DFT-r2SCAN predicts that oxygen incorporated interstitially at the asymmetric Σ75 (3 $\bar{4}$ 0)/(2 $\bar{1}$1 10) interface between CsCl-type RuAl grains misoriented by 52.2° (MLFF-screened site, rank 66 out of 127 counting from the most stable, areal solute concentration 0.75 atoms/nm²) has a shortest O-Al distance of 1.76 Å, a Bader charge of the O solute of -1.50 e and a Voronoi volume of the O solute of 9.4 Å³. r2SCAN+rVV10+SOC gives free-standing 2H-WSe$_{2}$ ML with Nb at one W site and an H atom adsorbed beside it (remark: the same atoms are lower as another defect; such values missed their lab check) a transition level above valence band (0/-1) of 1.56 eV, a transition level below conduction band (0/-1) of -0.15 eV and a transition level relative to the vacuum level (0/-1) of -3.53 eV. r2SCAN + transition-state theory predicts that (H$_{2}$)_i in amorphous In–Ga–Zn–O (In:Ga:Zn = 10:1:1) (mean over near-void sites) (remark: a learned potential made the glass; not checked against measurements) has a log10 of the lowest-barrier hop's rate per second (charge 0, H2 moves to another place, at 100 °C) of -2.7, a log10 of the lowest-barrier hop's rate per second (charge 0, H2 moves to another place, at 250 °C) of 1.6 and a log10 of the lowest-barrier hop's rate per second (charge 0, H2 moves to another place, at 400 °C) of 4.0. PBE0-D3(BJ)//ωB97X-D3(BJ) predicts that the gas-phase dissociative electron attachment e⁻ + Hf(NMe2)3(OMe) → Hf(NMe2)3⁻ + OCH3 (remark: not checked against measurements) has a thermochemical threshold energy at 0 K of 4.95 eV. DFT-PBEsol predicts that site-exchange disorder in ZrAl (Cmcm, No. 63) (LRO parameter 0.75, ordered = 1, random = 0) (remark: a cell changed shape, which a film might not allow) has a density of 5.11 g/cm³ and a volume change from the perfect crystal with as many sites (uncertain by 0.5 points or more) of 0.1 %. DFT-HSE06 predicts that interstitial oxygen in amorphous InGaZnO$_{4}$ (at a site where it rests at charge 0 as a peroxide ion, with O bonded to Ga at 1.86 Å, and O bonded to Zn at 2.01 Å, In at 2.15 Å) (remark: a learned potential made the glass; not checked against measurements, and a related check on crystals missed; one site in one model) has a transition level above valence band (0/-2) of 1.63 eV. HSE06 ΔSCF on r2SCAN+rVV10 geometries gives a surface Hf atom (bonded to 6 O, and to I of the adsorbate; 1.8 Å below the adsorbate-free surface's top heavy atom; one of 3 alike) beside reacted HfI4 (split into HfI3 (on Hf and O) and I (on Hf)) on hydroxylated monoclinic HfO2(-111), with 2.3 terminal OH and 2.3 bridging OH per nm² (coverage 0.76 per nm²) (remark: its lab check passed, but had no case like this; its calibration, in a metal, may not carry over; other products may be lower; less sure for a transition metal in a compound) a core-level Hf 4f7/2 binding energy (from the vacuum level of the adsorbate-free surface, calibrated to one measured line) of 21.40 eV. rev-vdW-DF2 predicts that a vertical heterojunction of single-layer MoSe$_{2}$ over single-layer WSe$_{2}$ in parallel AbA CaC stacking (atomic planes lettered upward, capitals mark anions, mismatch taken up by strain, field D/ε0 applied normal to the layers, positive when directed upward, atomic coordinates frozen) (remark: not checked against measurements) has an out-of-plane electronic polarizability per area over ε0 (slope of the potential step against the field) of 11.36 Å. r2SCAN+rVV10//rev-vdW-DF2 gives the reaction Al(C2H5)3* → Al(C2H5)2* + C2H5* on Al-terminated θ-CuAl2(001) precovered with 2.2 dmap per nm² (1.83 nm² cell, dmap: 1-dimethylamino-2-propoxide) (remark: the same calculation in rev-vdW-DF2 missed its lab check on clean surfaces' barriers; the layer rearranges into a higher form than its reference, and a lower one may exist) an energy of the transition state relative to the gas-phase reactant of 0.12 eV. DFT-r2SCAN gives C on Si's site next to Sb on Si's site in diamond cubic Si (Fd-3m) (charge -1, Cs but nearly C3v symmetry, local vibrational mode: the highest of 2) a share of the mode's kinetic energy (on the defect's C) of 0.81, a share of the mode's kinetic energy (on a Si 1.88 Å from the defect's C, the higher in share of 2 such) of 0.09, a share of the mode's kinetic energy (on a Si 1.88 Å from the defect's C, the lower in share of 2 such) of 0.09 and an angle of the motion from a ⟨110⟩ direction (for the defect's C) of 0 degrees. PBEsol ΔSCF on r2SCAN+rVV10 geometries predicts that an Al atom (in C3H10AlN; bonded to H and N, and to Ni and Si of the surface) of reacted AlH3(NMe3) (split into C3H11AlN (on Ni and Si) and H (on Si)) on pristine (010) facet of Pnma NiSi (smallest lattice constant b) (adsorbate coverage of 0.89 per nm²) (remark: its lab check passed, but had no case like this; the thin slab distorts; the surface is metastable, as it has a lower form; its calibration, in a metal, may not carry over; other products may be lower) has a core-level Al 2p3/2 binding energy (from the Fermi level, calibrated to one measured line) of 73.51 eV. PBEsol + non-self-consistent spin-orbit coupling on rescaled r2SCAN geometries predicts that a suspended (110)-oriented film, 1.06 nm in thickness, of IrAl (Pm$\bar{3}$m, No. 221) (5 layers of atoms, upper face decorated with ordered fluorine adatoms (7.9 nm⁻²), J ∥ [1$\bar{1}$0], T = 300 K) (remark: not checked against measurements) has a ballistic conductance per width of 4.89 G₀/nm, a ballistic conductance per cross-sectional area of 0.359 ×10¹⁵ S/m², a ratio to the bulk's ballistic conductance per area of 1.17, a ratio to the bulk's conductivity (at the same constant relaxation time) of 0.869 and a ratio to the clean film's ballistic conductance (along the same crystal direction) of 0.942. rev-vdW-DF2//r2SCAN+rVV10 gives the reaction Ni* + 2 Cl* + PMe3(g) → NiCl2(PMe3)(g) at the added Ni atom (originally bonded to 4 Cl) on NiCl2(10-14) with one added NiCl2 unit (1.44 nm² cell) (remark: not checked against measurements; a structure isn't fully relaxed; another spin state is close in energy) an overall reaction energy per atom removed of -0.89 eV. DFT-r2SCAN predicts that an In atom (with a share of the trapped electrons; neighbours O at 2.13, 2.18 and 2.34 Å; nearest metal Zn at 2.61 Å; 2.87 Å from the defect) at interstitial H (charge -1; as a hydroxyl; nearest metals In at 2.7 Å, In at 2.8 Å, In at 2.9 Å, Ga at 2.9 Å and Zn at 3.1 Å) in In-Ga-Zn oxide (amorphous, 3:1:1 metal atomic ratio) (remark: a learned potential made the glass; it may ionize in a larger cell; metals trap two of the electrons, and in HSE06 such forms are almost never as stable as charge +1; includes a lasting rearrangement of the glass) has a gain of s electrons in the atom's sphere (relative to the same atom without the defect) of 0.26. ωB97M-V without VV10//ωB97X-D3(BJ) gives gaseous LaCl2(NMe2) (name: dichloro(dimethylamido)lanthanum) (remark: not checked against measurements) a mean static electronic polarizability of 16.3 Å³. PW6B95-D3(BJ)//ωB97X-D3(BJ) gives the reactant complex (RC) for the insertion reaction NbI$_{5}$ + SiF$_{2}$ → Nb(SiF$_{2}$I)I$_{4}$ in the gas phase (spin singlet) (remark: not checked against measurements) an enthalpy at 298 K relative to the separated reactants of -41.7 kJ/mol.